First-principles data

| Formula | Space group | System | Theory | Result |
|---|---|---|---|---|
| molybdenum monophosphide | P-6m2, hexagonal | +4.5% biaxial (10-10) strain at constant perpendicular cell length | GGA-PBEsol | electronic DOS in a window of about ±0.2 eV centered on the Fermi energy 0.435 states/eV per atom; mean Fermi velocity ⟨vF⟩ 5.726 10⁵ m/s; Drude ħω_p (rms average over x, y and z) 5.155 eV; orientation-averaged ρλ product 11.60 10⁻¹⁶ Ω m²; E_strain 96.66 meV atom⁻¹; average in-plane stress (σxx + σyy)/2 (tensile > 0) 21.88 GPa |
| ordered Zr0.5Hf0.5N | R-3m, rhombohedral | lattice parameters set to ZrTiN2 values | DFT-LDA | electronic DOS in a window of about ±0.2 eV centered on the Fermi energy 0.274 states/eV per atom; mean Fermi velocity ⟨vF⟩ 9.890 10⁵ m/s |
| γ-titanium monoaluminide | - | - | GGA-PBE | electronic DOS in a window of about ±0.2 eV centered on the Fermi energy 0.910 states/eV per atom; mean Fermi velocity ⟨vF⟩ 3.682 10⁵ m/s; Drude ħω_p (rms average over x, y and z) 4.828 eV; Drude plasma frequency for light polarized in the basal plane 4.997 eV; c-axis unscreened plasma energy 4.471 eV; orientation-averaged ρλ product 8.853 10⁻¹⁶ Ω m² |
| Li2AgSn | F-43m, cubic | - | GGA-PBEsol | electronic DOS in a window of about ±0.2 eV centered on the Fermi energy 0.259 states/eV per atom; mean Fermi velocity ⟨vF⟩ 10.28 10⁵ m/s; G_Hill 27.38 GPa; isotropic Young's modulus in the Voigt–Reuss–Hill (VRH) scheme 70.62 GPa; elastic modulus C11 69.87 GPa; elastic modulus C12 48.99 GPa |